When the addition MoO2Cl2(g) + GeH4(g) → Mo(GeH3O)(OH)Cl2(g) is calculated with transition-state theory with Eckart tunneling on PW6B95-D3(BJ)//ωB97X-D3(BJ) (remark: not checked against measurements; needs a change of spin, so may be far slower; may be far slower at low pressure; a path in another spin may be far faster), the log10 of the high-pressure-limit rate constant (cm³ molecule⁻¹ s⁻¹) for the singlet pathway at 100 °C is -35.7, the log10 of the high-pressure-limit rate constant (cm³ molecule⁻¹ s⁻¹) for the singlet pathway at 200 °C is -31.0, the log10 of the high-pressure-limit rate constant (cm³ molecule⁻¹ s⁻¹) for the singlet pathway at 300 °C is -27.9 and the log10 of the high-pressure-limit rate constant (cm³ molecule⁻¹ s⁻¹) for the singlet pathway at 400 °C is -25.7.
When the gas-phase reaction Ru(acac)2(CO) + SiH3NHSiH3 → RuH(N(SiH3)2)(acac)2(CO) (second reactant: a molecular model of an imide bridge; surface modeled: silicon nitride; acac: acetylacetonate) is calculated with PW6B95-D3(BJ)//ωB97X-D3(BJ) (remark: not checked against measurements), the activation enthalpy at 298 K relative to the separated reactants on the singlet surface is 116.5 kJ/mol.
We ran DFT (r2SCAN) on P on Si's site next to a vacancy of N in beta-Si3N4 (P63/m) (on the N site with 3 Si neighbours at a mean 1.74 Å, net spin 0 μB at charge +2 and 1 μB at charge +1) (remark: one charge is never the lowest (negative U); such values missed their lab check) and found that its structural relaxation energy of the q = +2 state from the atomic positions of the q = +1 state is 1.65 eV and its structural relaxation energy of the q = +1 state from the atomic positions of the q = +2 state is 1.07 eV.
We ran HSE06-D3(BJ)//r²SCAN+rVV10 with a ωB97M-V cluster correction on the etch step (*O)SiCl3 + HCl(g) → *OH + SiCl4(g) (HCl breaking the last Si-O back bond; once the site has reacted with 1 HCl) on hydroxylated α-quartz SiO2(0001) (9.7 geminal silanols/nm²) (1.44 nm² cell) (remark: not checked against measurements) and found that its adsorption energy ΔE_ads of the unreacted species (more negative = more strongly bound) is -0.34 eV, its reaction energy ΔE_r (free reactants → free products) is 0.11 eV, its energy of reaction from infinitely separated reactants to surface-bound products prior to desorption is -0.45 eV and its E_des of the gaseous product is 0.56 eV.
When an O atom (bonded to 4 In; 3.51 Å from the defect) at interstitial H (charge -1; as H on metal; nearest metals In at 1.9 Å, In at 1.9 Å, In at 3.2 Å, In at 3.2 Å and In at 3.5 Å) in non-crystalline In-Zn oxide of metal composition In:Zn = 5:1 is calculated with LAK on r²SCAN geometries (remark: such values missed their lab check; a learned potential made the glass; usually not the lowest form at this charge; includes a lasting rearrangement of the glass; the sign means little, as η is near 1), the C_Q (e²qQ/h) of ¹⁷O is 2.30 MHz.
We ran PBEsol ΔSCF on r²SCAN+rVV10 geometries on a C atom (in C5HF6O2; bonded to O and 2 C, and to O of the surface) of reacted hexafluoroacetylacetone (enol) (split into C5HF6O2 (on Hf and O) and H (on O)) on pristine monoclinic HfO2(001) (coverage 0.95 per nm²) (remark: its lab check passed, but had no case like this; the surface is metastable, as it has a lower form; other products may be lower) and found that its C 1s core ionization energy (relative to the vacuum level of the surface with no adsorbate, calibrated using one experimental peak) is 293.86 eV.
When the etch step SOCl2(g) → 2 Cl (each on 1 Si) + SO (on 1 C and 1 Si) (SOCl2 breaking its S-Cl bond) on bare 4H-SiC(11-20) (1.07 nm² cell) is calculated with HSE06-D3(BJ)//r²SCAN+rVV10 (remark: not checked against measurements), the ΔE from the separated reactants to the product is -3.79 eV.
When B on Si's site at the Frank partial of vacancy type in Si (Fd-3m) (Burgers vector 1/3⟨111⟩, line along ⟨110⟩, fault plane (111), core structure: 5/7 ring, with every atom fourfold, one defect per 15.4 Å of line) is calculated with DFT (r2SCAN), the shortest interatomic distance from B in the bulk crystal (charge state -1) is 2.08 Å and the Löwdin atomic charge on B in the bulk (q = -1) is -0.76 e.
When a Ge atom (bonded to 1 Si at 2.40 Å and 2 Ge at 2.45 to 2.60 Å; 2.1 Å from the defect's centre; 4.9 Å into the Si0.5Ge0.5 from the interface) at a Ge vacancy (charge 0; 3.5 Å into the Si0.5Ge0.5 from the interface) in a stack of fully strained Si0.5Ge0.5 epilayer on (001)-oriented silicon is calculated with r²SCAN ΔSCF on HSE06 geometries (remark: atoms' shifts narrowly missed their lab check; one small model of the interface), the Ge 2p binding energy shift referenced to the average in the interior of defect-free Si0.5Ge0.5 is -0.21 eV.
We ran r²SCAN+rVV10//rev-vdW-DF2 on CH3CHI adsorbed on a Ru(0001) slab already carrying 3.1 Me-amd per nm² (1.59 nm² cell, Me-amd: N,N'-dimethylacetamidinate) (remark: the same calculation in rev-vdW-DF2 missed its lab check on clean surfaces; the clean surface's cell may differ in width) and found that its ΔE_ads relative to the clean surface (positive = weaker adsorption) is 0.66 eV.
When an ordered monolayer of the alcohol C8H18O (R-OH → RO* + ½ H2, R = octyl) on bare Ni(111) (4.81 molecules per nm², 1 per cell) is calculated with rev-vdW-DF2 (remark: this kind of calculation missed its lab check; such tilts were far too large), the inclination of the molecular tails to the surface normal is 32 deg.
When an ordered monolayer of the thiol C6HF5S (R-SH → RS* + ½ H2, R = pentafluorophenyl) on bare RuAl(110) (3.99 molecules per nm², 2 per cell) is calculated with BEEF-vdW on rev-vdW-DF2 geometries (remark: not checked against measurements; r2SCAN+rVV10's magnetism here may be an artefact; a packing with broken molecules is lower, so the layer may not last), the grafting energy per molecule from the vapour onto the ungrafted surface (favourable when negative) is -1.78 eV.
When a single F atom on a freestanding 1H-WS2 monolayer with one S vacancy in the top surface is calculated with r²SCAN+rVV10 (remark: bonds of the sheet break open; the atom probably desorbs more easily than it passes), the zero-point correction to the barrier to pass through the sheet from where it lands (from above) is 0.00 eV.
We ran r²SCAN on r²SCAN+rVV10 geometries on Si_In-substituted γ-InSe (R3m) at an Si fraction of 2% on the In site, 3.4×10²⁰ cm⁻³ (bulk layered crystal, periodic array of neutral dopants, site beside 3 Se and 1 In (in its layer's lower half, along z), at the undoped r2SCAN+rVV10 lattice, site symmetry 3m, no spin-orbit coupling) (remark: not checked against measurements; another form is close in energy, and other methods may prefer it) and found that its doping-induced valence band edge shift (aligned at the host cores) is -0.033 eV, its valence-band-edge spectral weight after doping is 98 %, its fraction of the valence band edge state on silicon is 0.2 %, its host-core-aligned shift of the conduction band minimum (CBM) with doping is -0.057 eV, its remaining spectral weight at the bottom of the conduction band is 97 % and its Si character of the CBM is 1.3 %.
When monolayer H-terminated Ge(111) (one H per top Ge atom) after adsorbing 0.8 HCl molecules per nm² (1.25 nm² cell) is calculated with r²SCAN+rVV10 (remark: a rebuilt layer, which a real surface needn't reach; from a provisional projection), the H-Ge ICOHP (avg.), added H attached to 1 Ge is -5.88 eV and the mean H-Ge bond order (ICOBI) for added H bonded to 1 Ge is 0.86.
We ran HSE06 on r²SCAN geometries on an O atom (neighbours In at 2.07 Å (which has 3 O), Zn at 2.20 Å (4 O), In at 2.21 Å (6 O), In at 2.21 Å (6 O); 3.89 Å from the defect) at an O vacancy holding one H (charge 0; as H on metal; the missing O was bonded to 3 In; nearest metals In at 2.1 Å, In at 2.2 Å, In at 2.8 Å, In at 2.9 Å and In at 3.5 Å) in non-crystalline In-Zn oxide of metal composition In:Zn = 2:1 (remark: not checked against measurements; a learned potential made the glass; the structure isn't a minimum in HSE06; this form is never the stable one in HSE06) and found that its ¹⁷O Fermi contact term is -44.8 MHz, its oxygen-17 principal hyperfine parameter A of smallest magnitude is -29.4 MHz, its intermediate-magnitude principal value of the ¹⁷O hyperfine tensor is -29.8 MHz and its principal ¹⁷O hyperfine coupling constant of largest magnitude is -75.1 MHz.
We ran ωB97M-V//ωB97X-D3(BJ) on the reactant complex of the gas-phase ligand exchange SiH2(OCH3)2 + BH3 → SiH3OCH3 + BH2OCH3 (singlet) (remark: not checked against measurements) and found that its ΔH(298 K) relative to separated reactants is -74.8 kJ/mol.
We ran r²SCAN+rVV10//rev-vdW-DF2 on CH2OH adsorbed on Rh(111) precovered with 1.9 (Cp) per nm² (1.57 nm² cell) (remark: the same calculation in rev-vdW-DF2 missed its lab check on clean surfaces; the slab's lower magnetic state isn't used; the clean surface's cell may differ in width) and found that its ΔE_ads relative to the clean surface (positive = weaker adsorption) is 0.14 eV.
When SiHCl2 on Si-terminated CoSi2(111) with 1.3 iPr-amd nm⁻² preadsorbed (1.49 nm² cell, iPr-amd: N,N'-diisopropylacetamidinate) is calculated with r²SCAN+rVV10//rev-vdW-DF2 (remark: the same calculation in rev-vdW-DF2 missed its lab check on clean surfaces), the formation energy relative to HCl(g), SiH4(g) and H2(g) is -3.05 eV.
We ran optB88-vdW//rev-vdW-DF2 on AlI3 on Al/Ir-terminated IrAl(110) with 4.9 preadsorbed I atoms/nm² (1.02 nm² cell) (remark: the same calculation in rev-vdW-DF2 missed its lab check on clean surfaces) and found that its adsorbate binding energy (negative = attractive) is -1.00 eV.
We ran RPBE on GB diffusion of Mn in the Σ5 (310)[001] symmetric tilt GB of fcc Ir (remark: the same calculation in r2SCAN missed its lab check; may depend on the cell's width) and found that its manganese interstitial or interstitialcy migration barrier in the [001] direction is 1.07 eV.
We ran PBEsol on HSE06 geometries on the O self-interstitial complexed with Zr incorporated on the La sublattice in A-La2O3 (charge +2, spin 1/2, about C1 symmetry, nucleus: O with 1 Zr at 2.10 Å, 1 O at 2.41 Å and 3 La at 2.52 to 2.57 Å, 2.41 Å from the atom with the most spin) and found that its ¹⁷O Fermi contact term is -15.9 MHz, its ¹⁷O anisotropic HFCC A_aniso (A∥ = A_iso + 2A_aniso) is -22.3 MHz, its oxygen-17 quadrupole coupling constant (QCC) is -1.55 MHz and its local spin population from Voronoi analysis is 0.147 electrons.
When Ga on In's site next to Mo on In's site in bixbyite In2O3 (Ia-3) (charge +2, spin 1/2, on the In site with 6 O at a mean 2.19 Å and the In site with 6 O at a mean 2.19 Å, about C1 symmetry, nucleus: In with 6 O at 2.11 to 2.30 Å, 3.37 Å from the atom with the most spin) is calculated with PBEsol on HSE06 geometries (remark: the isotropic part lacks core polarization), the isotropic part of the ¹¹⁵In hyperfine interaction is 338 MHz and the anisotropic ¹¹⁵In hyperfine interaction constant b (A∥ = a + 2b) is 5.08 MHz.
We ran optB86b-vdW on r²SCAN geometries on Rh incorporated on the Mo sublattice in molybdenum silicide (MoSi2) (I4/mmm) (remark: not checked against measurements; may not be converged with the cell's size) and found that its solution energy of Rh relative to bulk Rh and bulk Mo is 1.04 eV.
When a Ga atom (bonded to 4 O; 3.77 Å from the defect) at an O vacancy (charge +2; the missing O was bonded to 3 Ga; nearest metals Ga at 1.9 Å, Ga at 1.9 Å, Ga at 2.1 Å, Ga at 3.2 Å and Zn at 3.5 Å) in non-crystalline Ga-Zn oxide of metal composition Ga:Zn = 2:1 is calculated with LAK on r²SCAN geometries (remark: such values missed their lab check; a learned potential made the glass; includes a lasting rearrangement of the glass), the ⁷¹Ga quadrupole coupling C_Q (eQV_zz/h) is -10.8 MHz.
We ran DFT (r2SCAN) on Os at an interstitial site in nickel silicide (Ni2Si) (Pnma) (remark: not checked against measurements; it pushes an atom of Ni off its site) and found that its dissolution energy of Os, referenced to bulk Os is 3.75 eV.
When a vacancy of Sn beside an adatom of H in free-standing monolayer 1T-SnS2 is calculated with dielectric-dependent range-separated hybrid r²SCAN (remark: the defect holds the carrier little better than the perfect sheet does; the same atoms are lower as another defect; such values missed their lab check), the (+/2+) CTL above the VBM is 0.08 eV, the (+/2+) CTL below the CBM is 3.50 eV and the CTL (+2/+1) w.r.t. vacuum is -7.95 eV.
When the NiSi(010) surface step NiCl2(ad) → NiCl(ad) + Cl(ad) (Ni/Si-terminated, cell edges b < a < c) is calculated with r²SCAN+rVV10//rev-vdW-DF2 (remark: this method puts whole depositions too far uphill), the ΔE of reaction with adsorbates at infinite separation is -0.62 eV.
When the reaction Me-amd* → CH3CNCH3* + CH3N* on Al-terminated NiAl(100) (Me-amd: N,N'-dimethylacetamidinate) is calculated with r²SCAN+rVV10//rev-vdW-DF2 (remark: not checked against measurements), the ΔE of reaction with adsorbates at infinite separation is -0.20 eV.
When a normal Ge-O bond in the near-interface region of the Al2O3/Ge(001) stack (0.1 Å into the amorphous Al2O3 from interface 1, the upper (001) face of Ge against Al2O3, total charge 0, reaction: Ge-O + H2 → Ge-H + H-O) is calculated with r²SCAN + transition-state theory with a kT/h prefactor (remark: one path at one site in one model; not checked against measurements), the base-10 logarithm of the zero-point-corrected forward rate in s⁻¹ at 125 °C is 3.3, the base-10 logarithm of the zero-point-corrected forward rate in s⁻¹ at 400 °C is 7.5, the log10 of the reverse-reaction rate per second with zero-point vibrational energy correction, 125 °C is 6.9 and the log10 of the reverse-reaction rate per second with zero-point vibrational energy correction, 400 °C is 9.6.
We ran ωB97M-V//ωB97X-D3(BJ) on the gas-phase dissociation ScCp2Br⁺ → ScCpBr⁺ + Cp (remark: not checked against measurements) and found that its ΔE_diss(0 K) is 2.15 eV.
We ran hybrid DFT (HSE06) on a Si vacancy complexed with Sn incorporated on the Ge sublattice in zinc-blende Si0.5Ge0.5 (an ordered alloy, charge 0, spin 1, about C3v symmetry, nucleus: Si with 4 Ge at 2.40 Å, 5.99 Å from the atom with the most spin, mean of 6 alike) (remark: the ground state is unsure; probably depends on the cell's size; the isotropic part lacks core polarization) and found that its A_iso(²⁹Si) is -1.34 MHz and its ²⁹Si dipolar hyperfine coupling T (A∥ = a_iso + 2T) is -0.78 MHz.